Ta2Hf2S3Se5 in Pm, #6, 2D sheet, 1L by r2SCAN+D3(BJ) → calculated band gap E_g 0.00 eV
CeTi2O6 in P-31m, (11-20) surface, 7.6 Å film by PBEsol → calculated band gap E_g 1.65 eV; vs experimental value: bulk CeTi2O6 (C2/m): band gap = 2.7 eV
W4VTa in P4/mmm, #123 by HSE06 → calculated band gap E_g 0.00 eV
HgMg4SeTe4 in I-4, #82 by r2SCANh → calculated band gap E_g 2.66 eV